Simulation summary

crystal; space group; functional; result
Sr5O(PO4)3; P63/m; r2SCAN; "phosphorus 3p occupation number per atom 1.0; centroid of the occupied P 3p PDOS (E_VBM = 0) -4.47 eV; oxygen 2p occupation number per atom 5.1; centroid of the occupied O 2p PDOS (E_VBM = 0) -2.06 eV"
Ca3Pt9GeB2; P-3m1; r2SCAN; "platinum 5d occupation number per atom 9.1; Pt 5d-band center vs. E_F (occupied states) -3.27 eV; germanium 4s occupation number per atom 1.4; Ge 4s-band center vs. E_F (occupied states) -9.77 eV; germanium 4p occupation number per atom 3.0; Ge 4p-band center vs. E_F (occupied states) -4.20 eV"
Ir2CaGe2; I4/mmm; r2SCAN; "iridium 5d occupation number per atom 8.2; Ir 5d-band center vs. E_F (occupied states) -3.25 eV; germanium 4s occupation number per atom 1.5; Ge 4s-band center vs. E_F (occupied states) -9.69 eV; germanium 4p occupation number per atom 3.0; Ge 4p-band center vs. E_F (occupied states) -4.27 eV"
MgPd4PtSb; P4/mmm; r2SCAN; "antimony 5p occupation number per atom 3.2; Sb 5p-band center vs. E_F (occupied states) -3.93 eV"
CaYPtZn; Amm2; r2SCAN; "yttrium 4d occupation number per atom 2.2; Y 4d-band center vs. E_F (occupied states) -2.23 eV; platinum 5d occupation number per atom 9.2; Pt 5d-band center vs. E_F (occupied states) -3.41 eV; zinc 3d occupation number per atom 10; Zn 3d-band center vs. E_F (occupied states) -7.51 eV"
SnZn2Pd4Hf; P4/mmm; r2SCAN; "tin 5s occupation number per atom 1.4; Sn 5s-band center vs. E_F (occupied states) -8.57 eV; tin 5p occupation number per atom 3.1; Sn 5p-band center vs. E_F (occupied states) -4.11 eV"
La6Al2CO; Fm-3m; r2SCAN; "lanthanum 5d occupation number per atom 2.0; La 5d-band center vs. E_F (occupied states) -1.63 eV; lanthanum 4f occupation number per atom 0.2; La 4f-band center vs. E_F (occupied states) -1.78 eV; aluminum 3p occupation number per atom 2.3; Al 3p-band center vs. E_F (occupied states) -1.03 eV"
Zn2Y5; C2/c; r2SCAN; "yttrium 4d occupation number per atom 2.2; Y 4d-band center vs. E_F (occupied states) -1.21 eV; zinc 3d occupation number per atom 9.9; Zn 3d-band center vs. E_F (occupied states) -7.32 eV"
FePd2Pt8; C2/m; r2SCAN; "iron 3d occupation number per atom 6.3; Fe 3d-band center vs. E_F (occupied states) -4.09 eV; palladium 4d occupation number per atom 9.2; Pd 4d-band center vs. E_F (occupied states) -2.79 eV; platinum 5d occupation number per atom 8.9; Pt 5d-band center vs. E_F (occupied states) -3.42 eV"
CaCsPS4; P2_1/m; r2SCAN+rVV10; "cesium 5p occupation number per atom 6.0; centroid of the occupied Cs 5p PDOS (E_VBM = 0) -7.49 eV; phosphorus 3p occupation number per atom 2.8; sulfur 3p occupation number per atom 4.8; centroid of the occupied S 3p PDOS (E_VBM = 0) -1.91 eV"
LaRbSiTe4; P2_1/m; r2SCAN+rVV10; "rubidium 4p occupation number per atom 6.0; centroid of the occupied Rb 4p PDOS (E_VBM = 0) -11.35 eV; lanthanum 5d occupation number per atom 1.8; lanthanum 4f occupation number per atom 0.2; centroid of the occupied La 4f PDOS (E_VBM = 0) -1.24 eV; silicon 3p occupation number per atom 2.5"
AuPdCa2; Fm-3m; r2SCAN; "palladium 4d occupation number per atom 9.7; Pd 4d-band center vs. E_F (occupied states) -2.76 eV; gold 5d occupation number per atom 9.8; Au 5d-band center vs. E_F (occupied states) -4.93 eV"